DFT-r2SCAN run on KNaC2 [Pnma] finished: electron density of states mass = 2.3 m_e, effective density of conduction states at 300 K = 8.7e+19 per cm³, distance to the next conduction band = 0.00 eV, hole mass = 2.8 m_e, hole density of states mass = 5.8 m_e, effective density of valence states at 300 K = 3.5e+20 per cm³
r²SCAN+U run on F6GeNi [R-3] finished: electron density of states mass = 15 m_e, effective density of conduction states at 300 K = 1.4e+21 per cm³, distance to the next conduction band of its spin = 0.05 eV, hole mass = 32 m_e, hole density of states mass = 26 m_e, effective density of valence states at 300 K = 3.3e+21 per cm³
r²SCAN+U+rVV10 run on Cl6MnPbTl2 [P-1] finished: electron density of states mass = 1.2 m_e, effective density of conduction states at 300 K = 3.5e+19 per cm³, distance to the next conduction band of its spin = 0.01 eV, hole mass = 2.3 m_e, hole density of states mass = 2.8 m_e, effective density of valence states at 300 K = 1.2e+20 per cm³
r²SCAN+rVV10 run on Na2TlIrCl8 [P2/m] finished: electron density of states mass = 3.4 m_e, effective density of conduction states at 300 K = 1.6e+20 per cm³, distance to the next conduction band = 1.09 eV, hole mass = 4.6 m_e, hole density of states mass = 7.3 m_e, effective density of valence states at 300 K = 4.9e+20 per cm³
DFT-r2SCAN run on AgCrS2 (silver chromium disulfide) [P6_3/mmc] finished: electron density of states mass = 2.2 m_e, effective density of conduction states at 300 K = 8.1e+19 per cm³, distance to the next conduction band of its spin = 0.50 eV, hole mass = 1.7 m_e, hole density of states mass = 2.3 m_e, effective density of valence states at 300 K = 8.6e+19 per cm³
r²SCAN+rVV10 run on CuLaS2SeSr [Cmcm] finished: electron density of states mass = 0.92 m_e, effective density of conduction states at 300 K = 2.2e+19 per cm³, distance to the next conduction band = 0.32 eV, hole mass = 1.5 m_e, hole density of states mass = 2.1 m_e, effective density of valence states at 300 K = 7.5e+19 per cm³
r²SCAN+U run on MoPO4 [Cmcm] finished: electron density of states mass = 1.4 m_e, effective density of conduction states at 300 K = 4.1e+19 per cm³, distance to the next conduction band of its spin = 0.00 eV, hole mass = 4.6 m_e, hole density of states mass = 5.3 m_e, effective density of valence states at 300 K = 3.1e+20 per cm³
DFT-r2SCAN run on CaH4Zn [Cmcm] finished: electron density of states mass = 0.95 m_e, effective density of conduction states at 300 K = 2.3e+19 per cm³, distance to the next conduction band = 0.25 eV, hole mass = 0.80 m_e, hole density of states mass = 0.98 m_e, effective density of valence states at 300 K = 2.4e+19 per cm³
r²SCAN+rVV10 run on GeSe4SnSr2 [P2/m] finished: electron density of states mass = 0.31 m_e, effective density of conduction states at 300 K = 4.4e+18 per cm³, distance to the next conduction band = 0.87 eV, hole mass = 0.69 m_e, hole density of states mass = 0.70 m_e, effective density of valence states at 300 K = 1.5e+19 per cm³
r²SCAN+U run on CsF6NiRh [P312] finished: electron density of states mass = 15 m_e, effective density of conduction states at 300 K = 1.5e+21 per cm³, distance to the next conduction band of its spin = 0.01 eV, distance to the conduction bottom of the other spin = 0.02 eV, hole density of states mass = 34 m_e, effective density of valence states at 300 K = 5.1e+21 per cm³
DFT-r2SCAN run on CuGaCl4 [Pna21] finished: electron density of states mass = 0.53 m_e, effective density of conduction states at 300 K = 9.7e+18 per cm³, distance to the next conduction band = 0.46 eV, hole mass = 30 m_e, hole density of states mass = 20 m_e, effective density of valence states at 300 K = 2.2e+21 per cm³
DFT-r2SCAN run on Rb2CrO4 (rubidium chromate) [Pnma] finished: electron density of states mass = 8.5 m_e, effective density of conduction states at 300 K = 6.2e+20 per cm³, distance to the next conduction band = 0.00 eV, hole mass = 11 m_e, hole density of states mass = 9.3 m_e, effective density of valence states at 300 K = 7.2e+20 per cm³
DFT-r2SCAN run on samarium aluminate perovskite finished: electron density of states mass = 0.87 m_e, effective density of conduction states at 300 K = 2e+19 per cm³, distance to the next conduction band = 0.55 eV, hole mass = 2.2 m_e, hole density of states mass = 4.7 m_e, effective density of valence states at 300 K = 2.6e+20 per cm³
DFT-r2SCAN run on Sr3Y2PuN6 [C2/m] finished: electron density of states mass = 5.4 m_e, effective density of conduction states at 300 K = 3.1e+20 per cm³, distance to the next conduction band of its spin = 0.04 eV, distance to the conduction bottom of the other spin = 0.46 eV, hole mass = 1.1 m_e, hole density of states mass = 1.1 m_e
DFT-r2SCAN run on Li4NpO5 [I4/m] finished: electron density of states mass = 18 m_e, effective density of conduction states at 300 K = 1.9e+21 per cm³, distance to the next conduction band of its spin = 0.00 eV, hole density of states mass = 43 m_e, effective density of valence states at 300 K = 7.1e+21 per cm³, distance to the next valence band of its spin = 0.00 eV
r²SCAN+U run on BaCrO5Sr2 [I4/mcm] finished: electron density of states mass = 3.1 m_e, effective density of conduction states at 300 K = 1.4e+20 per cm³, distance to the next conduction band of its spin = 0.71 eV, hole mass = 27 m_e, hole density of states mass = 22 m_e, effective density of valence states at 300 K = 2.6e+21 per cm³